First-principles data

Q: What does optB86b-vdW give for PbCd$_{2}$SSe$_{2}$ (Cm)?
A: The electron band mass is 0.42 m₀.

Task: estimate the r2SCAN+rVV10 result for COS (R3m) ((10-10) in-plane biaxial strain of +2%, no out-of-plane cell relaxation).
Answer: electron band mass 1.62 m₀

Q: What does r2SCAN meta-GGA give for InAl$_{3}$B$_{2}$N$_{6}$ (P3m1) (P = 10 GPa)?
A: The electron band mass is 0.81 m₀.

Task: estimate the r2SCAN meta-GGA result for InPO$_{4}$ (P6$_{2}$22).
Answer: electron band mass 0.50 m₀

Task: estimate the r2SCAN+D3(BJ) result for LiTlO (P6$_{3}$mc).
Answer: electron band mass 0.28 m₀

As measured, SiO2 (amorphous) has an electron mass of 0.5 m_e (film, tunnelling effective mass, thermally grown thin oxide, Fowler-Nordheim tunnelling).
Task: estimate the GGA-PBEsol result for SiO$_{2}$ (Ama2) (P = 16 GPa).
Answer: electron band mass 0.48 m₀

Task: estimate the r2SCAN meta-GGA result for KLaSn$_{2}$O$_{6}$ (I-42m).
Answer: electron band mass 0.33 m₀

Task: estimate the r2SCAN+D3(BJ) result for C8H12 (C2/c) (remark: doubtful).
Answer: electron band mass 1.63 m₀

Task: estimate the rVV10 result for CO$_{2}$-III (P = 0.5 GPa).
Answer: electron band mass 0.72 m₀

Q: What does HLE16 give for BeTiIrGa (F-43m)?
A: The electron band mass is 1.85 m₀.

Q: What does TASK give for C$_{28}$H$_{26}$Si$_{2}$ (P-1) (remark: doubtful)?
A: The electron band mass is 4.63 m₀.

Q: What does rVV10 give for C$_{5}$FeO$_{5}$ (C2/c) (P = 1 GPa) (remark: doubtful: two programs disagree under rVV10)?
A: The electron band mass is 4.45 m₀.

Task: estimate the GLLB-SC result for Na$_{2}$ZnF$_{4}$ (I4/mmm).
Answer: electron band mass 0.64 m₀

Q: What does GGA-PBEsol give for Pb$_{3}$O$_{4}$ (P4$_{2}$/mbc) (uniaxial strain ∥ [110]: -1.2%)?
A: The electron band mass is 0.35 m₀.

Task: estimate the r2SCAN meta-GGA result for orthorhombic BaSi$_{2}$ ((010) in-plane biaxial strain of +1.5%, no out-of-plane cell relaxation).
Answer: electron band mass 0.42 m₀

Task: estimate the GGA-PBEsol result for Sr$_{4}$MgZnSb$_{4}$ (Cm) ((001) in-plane biaxial strain of +1.5%, no out-of-plane cell relaxation).
Answer: electron band mass 0.29 m₀

Q: What does r2SCAN meta-GGA give for Mg$_{4}$Ge$_{3}$Se$_{5}$Te$_{2}$ (R3m) (-3% (0001) biaxial strain)?
A: The electron band mass is 0.27 m₀.

Task: estimate the r2SCAN meta-GGA result for Ga2Al2PSb3 (P1) (P1 order with 42% unlike pairs).
Answer: electron band mass 0.12 m₀

Task: estimate the GGA-PBEsol result for BeCu2TiSe4 (I-42m).
Answer: electron band mass 1.68 m₀

Q: What does HSE06 hybrid DFT give for Pt2NiPdO8 (P-1) (remark: doubtful)?
A: The electron band mass is 1.69 m₀.

Q: What does SCAN give for zircon-type YVO$_{4}$ ((100) in-plane biaxial strain of +2%, no out-of-plane cell relaxation)?
A: The electron band mass is 1.18 m₀.

Task: estimate the r2SCAN+D3(BJ) result for C$_{56}$H$_{62}$Sn$_{2}$ (P-1).
Answer: electron band mass 1.38 m₀

Q: What does r2SCAN meta-GGA give for ordered Mg$_{0.25}$Zn$_{0.75}$O (Pmc2$_{1}$)?
A: The electron band mass is 0.25 m₀.

Q: What does GGA-PBEsol give for Rb$_{2}$SeBr$_{6}$ (Fm-3m) (at the lattice parameters of Rb$_{2}$SeCl$_{6}$)?
A: The electron band mass is 0.24 m₀.